Si6GeCSn4 (C2) was studied in PET-OMAD-S (machine-learned potential), where its shear modulus (Hill average) equals 35.10 GPa, its Young's modulus (Hill average) equals 90.88 GPa, its highest zone-centre vibration of the computed cell equals 587.6 cm⁻¹ and its energy of mixing from Si3GeSn2 and Si3CSn2 in the Imm2 structure equals -28.55 meV/atom.
Within MACE-MPA-0 (machine-learned potential), Sn2Ge3Si7 (No. 156) is found to have a shear modulus (Hill average) of 33.08 GPa, a Young's modulus (Hill average) of 85.80 GPa, an elastic constant C11 of 118.1 GPa, an elastic constant C12 of 49.87 GPa, an elastic constant C13 of 41.95 GPa and an elastic constant C33 of 129.9 GPa.
RuNiGeSi (No. 4) was studied in SevenNet-l3i5 (machine-learned potential), where its shear modulus (Hill average) equals 53.57 GPa, its Young's modulus (Hill average) equals 145.8 GPa and its Poisson's ratio (Hill average) equals 0.361.
InGa3Se2S2 (Pm) was studied in SevenNet-0+D3(BJ) (machine-learned potential), where its shear modulus (Hill average) equals 13.43 GPa and its Young's modulus (Hill average) equals 34.94 GPa.
MgScSe2I (No. 119) was studied in MACE-MPA-0 (machine-learned potential), where its shear modulus (Hill average) equals 12.81 GPa, its Young's modulus (Hill average) equals 34.50 GPa, its elastic constant C11 equals 47.80 GPa, its elastic constant C12 equals 23.97 GPa, its elastic constant C13 equals 32.65 GPa and its elastic constant C33 equals 79.10 GPa.
Within PBEsol, orthorhombic barium metaplumbate is found to have a shear modulus (Hill average) of 40.08 GPa, a Young's modulus (Hill average) of 107.6 GPa, a Poisson's ratio (Hill average) of 0.342, a longitudinal speed of sound in a polycrystal of 4.481 km/s, a transverse speed of sound in a polycrystal of 2.196 km/s and an elastic Debye temperature of 293.3 K. In the lab, BaPbO3 (phase not stated) shows a Debye temperature of 166 K (oxygen-deficient, n-type).
Within EAM (force field), FeCo2Ni3Pd2 (No. 6) is found to have a shear modulus (Hill average) of 55.20 GPa, a Young's modulus (Hill average) of 148.0 GPa, a highest zone-centre vibration of the computed cell of 287.3 cm⁻¹ and an energy of mixing from FeCo2Ni5 and FeCo2Pd5 in the Pm structure of 42.39 meV/atom.
TaMoS4 (Pmmn) was studied in LDA, where its shear modulus (Hill average) equals 39.88 GPa, its Young's modulus (Hill average) equals 99.87 GPa and its Poisson's ratio (Hill average) equals 0.252.
Within PET-MAD-S 1.6 (machine-learned potential), Sn2SiGe3 (No. 8) is found to have a shear modulus (Hill average) of 30.61 GPa, a Young's modulus (Hill average) of 77.70 GPa, a highest zone-centre vibration of the computed cell of 371.1 cm⁻¹, an energy of mixing from SnSi2 and SnGe2 in the Cm structure of -0.271 meV/atom, a Poisson's ratio (Hill average) of 0.269 and a Vickers hardness (empirical estimate) of 4.622 GPa.
Within PET-OMat-S (machine-learned potential), Sc2SeTe2 (No. 187) is found to have a shear modulus (Hill average) of 16.77 GPa, a Young's modulus (Hill average) of 45.21 GPa, an elastic constant C11 of 76.88 GPa, an elastic constant C12 of 59.38 GPa, an elastic constant C13 of 11.28 GPa and an elastic constant C33 of 128.7 GPa.
Within PBEsol, Ca6SnGeO2 (No. 225) (remark: doubtful) is found to have a shear modulus (Hill average) of 50.00 GPa, a Young's modulus (Hill average) of 118.0 GPa, a Poisson's ratio (Hill average) of 0.180, a longitudinal speed of sound in a polycrystal of 5.937 km/s, a transverse speed of sound in a polycrystal of 3.707 km/s and an elastic Debye temperature of 439.6 K.
Within PET-MAD-S 1.6 (machine-learned potential), iridium(III) selenide (No. 60) is found to have a shear modulus (Hill average) of 83.58 GPa, a Young's modulus (Hill average) of 213.1 GPa and a Poisson's ratio (Hill average) of 0.275.
Within PBE, WMoGeSi3 (No. 38) is found to have a shear modulus (Hill average) of 172.2 GPa and a Young's modulus (Hill average) of 401.2 GPa.
Within MACE-MPA-0 (machine-learned potential), LuNbO4 (P21) is found to have a shear modulus (Hill average) of 79.89 GPa, a Young's modulus (Hill average) of 208.7 GPa, a Poisson's ratio (Hill average) of 0.306, a longitudinal speed of sound in a polycrystal of 6.112 km/s, a transverse speed of sound in a polycrystal of 3.232 km/s and an elastic Debye temperature of 469.7 K.
TiSnSi8C10 (Pm) was studied in MACE-MPA-0+D3(BJ) (machine-learned potential), where its shear modulus (Hill average) equals 122.9 GPa, its Young's modulus (Hill average) equals 306.4 GPa, its highest zone-centre vibration of the computed cell equals 838.7 cm⁻¹ and its energy of mixing from SnSi4C5 and TiSi4C5 in the R3m structure equals -14.90 meV/atom.
Within SevenNet-0 (machine-learned potential), Y2InGaAl2N6 (No. 1) is found to have a shear modulus (Hill average) of 55.35 GPa, a Young's modulus (Hill average) of 147.0 GPa, a highest zone-centre vibration of the computed cell of 665.4 cm⁻¹, an energy of mixing from YGaAlN3 and YInAlN3 in the Cm structure of 0.970 meV/atom, a Poisson's ratio (Hill average) of 0.328 and a longitudinal speed of sound in a polycrystal of 6.583 km/s.
AlGa3O6 (No. 8) was studied in PBE, where its shear modulus (Hill average) equals 76.95 GPa, its Young's modulus (Hill average) equals 199.6 GPa and its energy of mixing from Ga2O3 and Al2O3 in the C2/m structure equals 0.258 meV/atom.
In6P2As2BiSb (C2) was studied in SevenNet-0 (machine-learned potential), where its shear modulus (Hill average) equals 13.39 GPa, its Young's modulus (Hill average) equals 36.23 GPa, its highest zone-centre vibration of the computed cell equals 273.7 cm⁻¹ and its energy of mixing from In3PAsSb and In3PAsBi in the Imm2 structure equals 2.189 meV/atom.
Within PET-MAD-S 1.6 (machine-learned potential), Al5SbPAs3 (No. 8) is found to have a shear modulus (Hill average) of 38.51 GPa, a Young's modulus (Hill average) of 96.53 GPa, a highest zone-centre vibration of the computed cell of 401.6 cm⁻¹, an energy of mixing from Al5P2As3 and Al5Sb2As3 in the Cm structure of 11.70 meV/atom, a Poisson's ratio (Hill average) of 0.253 and a Vickers hardness (empirical estimate) of 5.814 GPa.
Within PET-OMAD-S (machine-learned potential), In6N5As (No. 146) is found to have a shear modulus (Hill average) of 44.42 GPa, a Young's modulus (Hill average) of 117.4 GPa, an elastic constant C11 of 177.5 GPa, an elastic constant C12 of 86.76 GPa, an elastic constant C13 of 66.93 GPa and an elastic constant C33 of 187.8 GPa.
Within Stillinger-Weber (force field), Hg2TeSe (No. 115) is found to have a shear modulus (Hill average) of 16.10 GPa, a Young's modulus (Hill average) of 43.30 GPa, an energy of mixing from HgTe and HgSe in the F-43m structure of 8.210 meV/atom, a Poisson's ratio (Hill average) of 0.345, a longitudinal speed of sound in a polycrystal of 2.881 km/s and a transverse speed of sound in a polycrystal of 1.403 km/s.
Within MACE-MPA-0 (machine-learned potential), PtNiGeSi (No. 31) is found to have a shear modulus (Hill average) of 55.79 GPa and a Young's modulus (Hill average) of 149.0 GPa.
Within MACE-MPA-0 (machine-learned potential), SnPt3S3Se3Te2 (No. 6) (remark: doubtful: it relaxed to a cell whose proportions differ from the given one's by over 8%) is found to have a shear modulus (Hill average) of 12.50 GPa, a Young's modulus (Hill average) of 32.61 GPa, a highest zone-centre vibration of the computed cell of 321.6 cm⁻¹, a Poisson's ratio (Hill average) of 0.304, a longitudinal speed of sound in a polycrystal of 2.518 km/s and a transverse speed of sound in a polycrystal of 1.335 km/s.
Ta2Nb4CN2 (No. 5) was studied in PET-OMat-S (machine-learned potential), where its shear modulus (Hill average) equals 102.3 GPa, its Young's modulus (Hill average) equals 269.2 GPa, its highest zone-centre vibration of the computed cell equals 651.6 cm⁻¹, its energy of mixing from Ta6CN2 and Nb6CN2 in the P-31m structure equals 0.771 meV/atom, its Poisson's ratio (Hill average) equals 0.316 and its longitudinal speed of sound in a polycrystal equals 6.080 km/s.